1. α-cristobalite SiO2(101) with 4.9 NH2 per nm², band of the N-H stretch of NH2 bonded to Hf and Si (the higher in wavenumber of 2 such; one mode per cell) at the reacting site after the step N-H* + HfCl4 → N-HfCl3* + HCl, 1.6 nm² cell: r²SCAN+rVV10 (remark: not checked against measurements; one of several forms of this termination; the product may have lower forms) per-cell infrared absorption intensity for light polarized normal to the surface 10 km/mol